Calculations on CsTlCd3Te4 (Ima2) with r2SCAN+rVV10 yield a B_0 of 19 GPa.
Calculations on chalcopyrite NaPN2 (I-42d) with r2SCAN+rVV10 yield a B_0 of 145 GPa.
With DFT (r2SCAN), we obtain for SrZnIn (P63/mmc) a B_0 of 37 GPa.
Calculations on Na2GaH5 (I-42d) with DFT (r2SCAN) yield a B_0 of 14 GPa.
With DFT (r2SCAN), we obtain for MgGa2Te4 (I-4) a B_0 of 30 GPa.
Calculations on Cu2MnAl-type Ti2CoGa with DFT (r2SCAN) yield a B_0 of 148 GPa.
With DFT-PBE, we obtain for A15 Ta3Au a B_0 of 200 GPa.
Calculations on Gd3Rh2IrSn3 (P-62m) with DFT (r2SCAN) yield a B_0 of 117 GPa.
Calculations on HgSnPo (P4/nmm) with r2SCAN+rVV10 yield a B_0 of 27 GPa.
Calculations on La4O4Te3Br4 (P2) with r2SCAN+rVV10 yield a B_0 of 23 GPa.
With DFT (r2SCAN), we obtain for V6ReGe (Pm-3) a B_0 of 218 GPa.
With DFT (r2SCAN), we obtain for Zr3Cd (Pm-3m) a B_0 of 96 GPa.